compound & case & functional & mean length of the bonds involved in the stretch [Å] & Cartesian IFC between the bonded atoms in the bond direction [eV/Å²] \\
\hline
OH/H-terminated Si(100)-(2×1) (one of each per dimer, all OH on the same side of the dimer row) & band of the Si-H stretch of SiH bonded to three Si (4 modes per cell), lateral cell size 1.2 nm² & r2SCAN+rVV10 & 1.494 & 15.9 \\